Calculated properties

1. clean (0001) surface of ruthenium, reaction Hf(NMe2)4 → Hf(NMe2)3* + NMe2* (Hf(NMe2)4 = tetrakis(dimethylamido)hafnium) at a full inhibitor layer of acetylacetone (enol) (bound by Hacac → C5H7O2* + ½ H2; 2.5 per nm²), less one molecule per cell,, 1.57 nm² periodic slab model: optB88-vdW//r2SCAN+rVV10 (remark: not checked against measurements; other bonds change too; the inhibitors move aside, over an unknown barrier) energy change of reaction from isolated reactants to adsorbed products 0.04 eV
2. amorphous SiO<sub>2</sub> with 4.1 OH/nm², reaction O-H* + MoO2Br2 → O-MoO2Br* + HBr at a full inhibitor layer of bis(dimethylamino)dimethylsilane (bound by SiMe2(NMe2)2 + H* → SiC4H12N* + C2H7N; 2.1 per nm²), less one molecule per cell,, 1.45 nm² periodic slab model: optB88-vdW//r2SCAN+rVV10 (remark: not checked against measurements; one patch of a glass that a learned potential made; the reference layer relaxed to a lower form; the slab has a lower form) energy change of reaction from isolated reactants to adsorbed products -0.29 eV, reaction energy from the separated reactants to the separated products -0.20 eV
3. clean (110) surface of molybdenum, reaction MoCl5 → MoCl4* + Cl* at a full inhibitor layer of (dimethylamino)trimethylsilane (bound by SiMe3(NMe2) → SiC5H14N* + ½ H2; 2.0 per nm²), less one molecule per cell,, 1.54 nm² periodic slab model: rev-vdW-DF2//r2SCAN+rVV10 (remark: not checked against measurements) energy change of reaction from isolated reactants to adsorbed products -6.86 eV
4. Ir(111) with its terrace covered by 3.9 Cl per nm², etch step *IrCl3 + *Cl → IrCl4(g) (the Ir is an adatom, and takes Cl from the terrace), in-plane supercell area: 1.02 nm2: rev-vdW-DF2//r2SCAN+rVV10 (remark: not checked against measurements; the open-shell product is less sure) ΔE<sub>r</sub> for forming the separated products 4.48 eV, E<sub>des</sub>(product) 4.17 eV, desorption energy of the gas-phase product from its most stable adsorbed configuration found 4.59 eV
5. clean (111) surface of rhodium, reaction BuSH → C4H9S* + H* (by C-H scission; BuSH = butanethiol), 0.99 nm² periodic slab model: optB88-vdW//r2SCAN+rVV10 (remark: not checked against measurements; its electronic state is in doubt; r2SCAN+rVV10's magnetism here may be an artefact) ΔE, separated reactants → adsorbed products, annealed surface -1.49 eV
6. elementary step CH<sub>2</sub>NH<sub>2</sub>* → CH<sub>2</sub>NH* + H* at the N/Ti-terminated (100) surface of TiN: optB88-vdW//rev-vdW-DF2 (remark: not checked against measurements) reaction energy at infinite separation of the adsorbed species 0.69 eV
7. loss of one H atom from adsorbed CH<sub>3</sub>CHCH<sub>2</sub> to the Co(0001) surface, leaving CH<sub>3</sub>CHCH* and H*: rev-vdW-DF2 (remark: not checked against measurements) reaction energy at infinite separation of the adsorbed species -0.02 eV
8. adsorbed H<sub>2</sub>O + adsorbed Cl → adsorbed HCl + adsorbed OH on Al-terminated Al<sub>3</sub>Ta(110): rev-vdW-DF2 (remark: not checked against measurements) reaction energy at infinite separation of the adsorbed species 0.43 eV
9. clean Si(001)-2×1, reaction SiHCl(g) → SiHCl* (addition to dangling bonds; the Si atom bridges the two sites) at neighbouring atoms of two dimers in one row (bare Si and bare Si), 2.36 nm² cell: r2SCAN+rVV10 (remark: not checked against measurements; a state with two lone dangling bonds may have a lower, spin-polarized form) E<sub>rxn</sub> (product vs. separated reactants) -3.34 eV